* baddeleyite-type HfO₂, (V_O–V_O) defect complex, charge -3, spin 1/2, on the O site with 4 Hf at a mean 2.20 Å and the O site with 4 Hf at a mean 2.20 Å, about Ci symmetry, nucleus: Hf with 7 O at 2.06 to 2.26 Å, 3.37 Å from the atom with the most spin, mean of 2 alike: PBEsol on HSE06 geometries (remark: hardly checked against measurements for such a metal; the orbital term is left out, and may be large; the isotropic part lacks core polarization) A_iso(¹⁷⁷Hf) 13.4 MHz, ¹⁷⁷Hf anisotropic hyperfine parameter b (A∥ = a + 2b) -0.22 MHz
* monoclinic HfZrO₄ (space group #7), Ge_Hf, polar orthorhombic phase, Hf and Zr in alternate (001) planes, charge +1, spin 1/2, about C1 symmetry, nucleus: Hf with 7 O at 2.01 to 2.60 Å, 2.6 Å from the atom with the most spin: PBEsol on HSE06 geometries (remark: the isotropic part lacks core polarization) A_iso(¹⁷⁷Hf) -6.25 MHz, ¹⁷⁷Hf anisotropic hyperfine parameter b (A∥ = a + 2b) 0.31 MHz